When Ta$_{\mathrm{Al}}$ in Al1 N1 (charge -1, spin 3/2, about Cs symmetry, nucleus: Al with 4 N at 1.85 to 1.91 Å, 5.25 Å from the atom with the most spin) is calculated with hybrid DFT (HSE06) (remark: sensitive to the k-mesh), the net spin on the atom (in its Voronoi cell) is 0.014 electrons, the net s spin on the atom (in its PAW sphere) is 0.005 electrons, the net p spin on the atom (in its PAW sphere) is 0.004 electrons and the net d spin on the atom (in its PAW sphere) is 0.001 electrons.
When a nearest-neighbor Pt$_{\mathrm{Si}}$–Sn$_{\mathrm{Si}}$ pair in Si (charge -1, spin 1/2, about C1 symmetry, nucleus: Pt with 3 Si at 2.31 Å and 1 Sn at 2.56 Å, part of the defect and with the most spin) is calculated with r²SCAN on HSE06 geometries (remark: sensitive to the k-mesh), the net spin on the atom (in its Voronoi cell) is 0.211 electrons.
When a nearest-neighbor La$_{\mathrm{Hf}}$–Zr$_{\mathrm{Hf}}$ pair in m-HfO$_2$ (charge +2, spin 3/2, about C1 symmetry, nucleus: Hf with 7 O at 2.00 to 2.30 Å, 7.45 Å from the atom with the most spin) is calculated with DD-PBE0 on HSE06 geometries, the net spin on the atom (in its Voronoi cell) is -0.013 electrons.
We ran hybrid DFT (HSE06) on Fe$_{\mathrm{i}}$ in Ge (at the measured lattice, charge +1, spin 3/2, about C3v symmetry, nucleus: Ge with 4 Ge at 2.45 to 2.53 Å and 1 Fe at 2.79 Å, 2.79 Å from the atom with the most spin, mean of 3 alike) and found that its net spin on the atom (in its Voronoi cell) is 0.005 electrons, its net s spin on the atom (in its PAW sphere) is 0.003 electrons and its net p spin on the atom (in its PAW sphere) is 0.003 electrons.